an isolated pair of neutral Rb and Rh atoms (lowest electronic state found, relative to the separate atoms) was studied in scalar-relativistic Hartree-Fock (remark: not checked against measurements), where its V(r = 2.2 Å) equals 2.294 eV.
an isolated neutral Cl–Ta atom pair (lowest-lying state found, measured from the free-atom dissociation limit) was studied in scalar-relativistic PBE0 (remark: not checked against measurements), where its V(r = 0.3 Å) equals 7244.9 eV, its V(r = 0.35 Å) equals 4837.9 eV, its V(r = 0.4 Å) equals 3347.5 eV, its V(r = 0.45 Å) equals 2356.3 eV, its V(r = 0.5 Å) equals 1685.8 eV and its V(r = 0.6 Å) equals 920.9 eV.
an isolated pair of neutral Br and Bi atoms (lowest electronic state found, relative to the separate atoms) was studied in scalar-relativistic PBE0 (remark: not checked against measurements), where its V(r = 0.8 Å) equals 671.2 eV, its V(r = 0.9 Å) equals 415.5 eV and its V(r = 1 Å) equals 262.8 eV.
Within scalar-relativistic CCSD(T), an isolated neutral Li–K atom pair (lowest-lying state found, measured from the free-atom dissociation limit) (remark: not checked against measurements) is found to have a V(r = 0.6 Å) of 117.7 eV, a V(r = 0.7 Å) of 78.98 eV, a V(r = 0.8 Å) of 55.04 eV, a V(r = 0.9 Å) of 38.34 eV, a V(r = 1 Å) of 26.40 eV and a V(r = 1.1 Å) of 18.07 eV.
an isolated neutral Kr–Bi atom pair (lowest-lying state found, measured from the free-atom dissociation limit) was studied in scalar-relativistic ωB97M-V (remark: not checked against measurements; lacks spin-orbit coupling, which matters here), where its V(r = 3 Å) equals 0.534 eV, its V(r = 3.25 Å) equals 0.231 eV, its V(r = 3.5 Å) equals 0.089 eV and its V(r = 3.75 Å) equals 0.027 eV.
an isolated pair of neutral Al and W atoms (lowest electronic state found, relative to the separate atoms) was studied in scalar-relativistic Hartree-Fock (remark: not checked against measurements), where its V(r = 0.25 Å) equals 9072.7 eV, its V(r = 0.3 Å) equals 5759.0 eV, its V(r = 0.35 Å) equals 3848.9 eV, its V(r = 0.4 Å) equals 2680.1 eV, its V(r = 0.45 Å) equals 1915.5 eV and its V(r = 0.5 Å) equals 1388.3 eV.
Within scalar-relativistic r2SCAN, an isolated neutral Ga–Ag atom pair (lowest-lying state found, measured from the free-atom dissociation limit) (remark: not checked against measurements) is found to have a V(r = 0.3 Å) of 9066.6 eV, a V(r = 0.35 Å) of 6062.1 eV, a V(r = 0.4 Å) of 4229.5 eV, a V(r = 0.45 Å) of 3053.5 eV, a V(r = 0.5 Å) of 2180.2 eV and a V(r = 0.6 Å) of 1154.3 eV.
an isolated pair of neutral He and Sr atoms (lowest electronic state found, relative to the separate atoms) was studied in scalar-relativistic PBE0 (remark: not checked against measurements), where its V(r = 0.3 Å) equals 683.6 eV, its V(r = 0.35 Å) equals 495.6 eV, its V(r = 0.4 Å) equals 368.6 eV, its V(r = 0.45 Å) equals 277.2 eV, its V(r = 0.5 Å) equals 210.3 eV and its V(r = 0.6 Å) equals 125.1 eV.
Within scalar-relativistic MP2, an isolated pair of neutral He and O atoms (lowest electronic state found, relative to the separate atoms) (remark: not checked against measurements) is found to have a V(r = 0.05 Å) of 3431.3 eV, a V(r = 0.07 Å) of 2214.5 eV, a V(r = 0.1 Å) of 1350.8 eV, a V(r = 0.125 Å) of 970.1 eV, a V(r = 0.15 Å) of 726.2 eV and a V(r = 0.2 Å) of 435.9 eV.
Within scalar-relativistic ωB97M-V, an isolated pair of neutral Rh and Ta atoms (lowest electronic state found, relative to the separate atoms) (remark: not checked against measurements) is found to have a V(r = 0.8 Å) of 635.1 eV, a V(r = 0.9 Å) of 371.4 eV and a V(r = 1 Å) of 220.1 eV.
Within scalar-relativistic Hartree-Fock, an isolated pair of neutral Rb and In atoms (lowest electronic state found, relative to the separate atoms) (remark: not checked against measurements) is found to have a V(r = 0.7 Å) of 923.8 eV, a V(r = 0.8 Å) of 563.8 eV, a V(r = 0.9 Å) of 347.3 eV, a V(r = 1 Å) of 221.3 eV, a V(r = 1.1 Å) of 146.3 eV and a V(r = 1.2 Å) of 99.67 eV.
Within scalar-relativistic CCSD(T), an isolated neutral Ti–Ru atom pair (lowest-lying state found, measured from the free-atom dissociation limit) (remark: not checked against measurements) is found to have a V(r = 0.7 Å) of 526.4 eV, a V(r = 0.8 Å) of 294.3 eV, a V(r = 0.9 Å) of 168.0 eV, a V(r = 1 Å) of 97.21 eV, a V(r = 1.1 Å) of 55.50 eV and a V(r = 1.2 Å) of 30.03 eV.
an isolated neutral Sc–Cr atom pair (lowest-lying state found, measured from the free-atom dissociation limit) was studied in scalar-relativistic ωB97M-V (remark: not checked against measurements), where its V(r = 0.5 Å) equals 968.0 eV, its V(r = 0.6 Å) equals 533.1 eV, its V(r = 0.7 Å) equals 287.7 eV, its V(r = 0.8 Å) equals 165.5 eV, its V(r = 0.9 Å) equals 101.1 eV and its V(r = 1 Å) equals 61.53 eV.
an isolated neutral He–S atom pair (lowest-lying state found, measured from the free-atom dissociation limit) was studied in scalar-relativistic PBE0 (remark: not checked against measurements), where its V(r = 1.2 Å) equals 3.048 eV, its V(r = 1.3 Å) equals 2.324 eV, its V(r = 1.4 Å) equals 1.951 eV, its V(r = 1.5 Å) equals 1.768 eV, its V(r = 1.6 Å) equals 1.689 eV and its V(r = 1.8 Å) equals 1.039 eV.
Within scalar-relativistic PBE0, an isolated system of two neutral beryllium atoms (lowest-lying state found, measured from the free-atom dissociation limit) (remark: not checked against measurements) is found to have a V(r = 0.05 Å) of 3515.4 eV, a V(r = 0.07 Å) of 2280.0 eV, a V(r = 0.1 Å) of 1402.3 eV, a V(r = 0.125 Å) of 1018.9 eV, a V(r = 0.15 Å) of 776.4 eV and a V(r = 0.2 Å) of 490.5 eV.
Within scalar-relativistic r2SCAN, an isolated pair of neutral La and Pt atoms (lowest electronic state found, relative to the separate atoms) (remark: not checked against measurements; r2SCAN's free La atom has a configuration that isn't the lowest in ωB97M-V; lacks spin-orbit coupling, which matters here) is found to have a V(r = 1.2 Å) of 123.4 eV, a V(r = 1.3 Å) of 75.16 eV, a V(r = 1.4 Å) of 44.85 eV, a V(r = 1.5 Å) of 25.60 eV, a V(r = 1.6 Å) of 13.34 eV and a V(r = 1.8 Å) of 0.388 eV.
an isolated neutral Ge–Kr atom pair (lowest-lying state found, measured from the free-atom dissociation limit) was studied in scalar-relativistic CCSD(T) (remark: not checked against measurements), where its V(r = 1.4 Å) equals 29.64 eV, its V(r = 1.5 Å) equals 20.29 eV, its V(r = 1.6 Å) equals 13.92 eV, its V(r = 1.8 Å) equals 6.593 eV, its V(r = 2 Å) equals 3.121 eV and its V(r = 2.2 Å) equals 1.445 eV.
an isolated pair of neutral C and Cu atoms (lowest electronic state found, relative to the separate atoms) was studied in scalar-relativistic Hartree-Fock (remark: not checked against measurements), where its V(r = 1.5 Å) equals 0.881 eV.
an isolated neutral Mn–Pt atom pair (lowest-lying state found, measured from the free-atom dissociation limit) was studied in scalar-relativistic r2SCAN (remark: not checked against measurements), where its V(r = 0.3 Å) equals 10698.3 eV, its V(r = 0.35 Å) equals 7097.7 eV, its V(r = 0.4 Å) equals 4813.2 eV, its V(r = 0.45 Å) equals 3370.2 eV, its V(r = 0.5 Å) equals 2426.9 eV and its V(r = 0.6 Å) equals 1318.4 eV.
an isolated neutral Ru–La atom pair (lowest-lying state found, measured from the free-atom dissociation limit) was studied in scalar-relativistic LDA (remark: not checked against measurements), where its V(r = 0.35 Å) equals 9086.1 eV, its V(r = 0.4 Å) equals 6280.4 eV, its V(r = 0.45 Å) equals 4522.5 eV, its V(r = 0.5 Å) equals 3334.8 eV, its V(r = 0.6 Å) equals 1866.6 eV and its V(r = 0.7 Å) equals 1069.9 eV.
Within scalar-relativistic MP2, an isolated pair of neutral Kr and Xe atoms (lowest electronic state found, relative to the separate atoms) (remark: the same calculation in r2SCAN missed its lab check on noble gases' repulsion below 80 eV) is found to have a V(r = 1.8 Å) of 21.11 eV, a V(r = 2 Å) of 12.16 eV, a V(r = 2.2 Å) of 6.880 eV, a V(r = 2.4 Å) of 3.812 eV, a V(r = 2.6 Å) of 2.059 eV and a V(r = 2.8 Å) of 1.078 eV.
Within scalar-relativistic CCSD(T), an isolated neutral Zr–Sb atom pair (lowest-lying state found, measured from the free-atom dissociation limit) (remark: not checked against measurements) is found to have a V(r = 0.9 Å) of 376.0 eV, a V(r = 1 Å) of 244.9 eV, a V(r = 1.1 Å) of 164.3 eV, a V(r = 1.2 Å) of 111.8 eV, a V(r = 1.3 Å) of 75.75 eV and a V(r = 1.4 Å) of 51.26 eV.
Within scalar-relativistic r2SCAN, an isolated neutral H–Ge atom pair (lowest-lying state found, measured from the free-atom dissociation limit) (remark: not checked against measurements) is found to have a V(r = 0.25 Å) of 421.3 eV, a V(r = 0.3 Å) of 272.8 eV, a V(r = 0.35 Å) of 185.3 eV, a V(r = 0.4 Å) of 131.2 eV, a V(r = 0.45 Å) of 96.25 eV and a V(r = 0.5 Å) of 72.44 eV.
Within scalar-relativistic CCSD(T), an isolated neutral P–Cs atom pair (lowest-lying state found, measured from the free-atom dissociation limit) (remark: not checked against measurements) is found to have a V(r = 1.6 Å) of 16.09 eV, a V(r = 1.8 Å) of 6.985 eV, a V(r = 2 Å) of 2.956 eV, a V(r = 2.2 Å) of 1.180 eV, a V(r = 2.4 Å) of 0.403 eV and a V(r = 2.6 Å) of -0.368 eV.